Computed values

Q: What does LDA give for a neutral interstitial fluorine atom in YLiB4H16 (P-42m, No. 111) (supercell size: 44 atoms, reference: pure elements) (remark: doubtful: it includes the strain energy of another functional's geometry)?
A: The formation energy is -1.26 eV.

Task: estimate the r²SCAN result for a neutral hafnium antisite on the titanium site (site 1 of 2) in ordered Hf0.25Ti0.75Zn (P4/mmm, No. 123) (supercell size: 32 atoms, reference: pure elements).
Answer: formation energy 0.07 eV